Computed values

optB86b-vdW run on β-Si3N4 in P63/m, Se substituting for N (site 1 of 2), 1 in 16 (remark: doubtful) finished: net spin magnetisation per cell = 0.944 μ_B
PBEsol run on tetragonal Hf₂GeSiO₈ in I-4m2, no. 119, neutral point defect V_Hf (site 2 of 2), 48-site supercell finished: net spin magnetisation per cell = 4 μ_B, largest on-site spin moment = 0.311 μ_B
PBE+D3(BJ) run on trigonal ordered MoSe₁.₅Te₀.₅ in P3m1, no. 156, neutral point defect V_Mo (next to 3 Se and 3 Te), 24-site supercell (remark: doubtful: the moment doesn't fit the electron count, so bands are partly filled on this k-mesh) finished: net spin magnetisation per cell = 0.734 μ_B, largest on-site spin moment = 0.078 μ_B
AM05 run on tetragonal BeSO₄, neutral point defect V_Be, 30-site supercell finished: net spin magnetisation per cell = 2 μ_B, largest on-site spin moment = 0.280 μ_B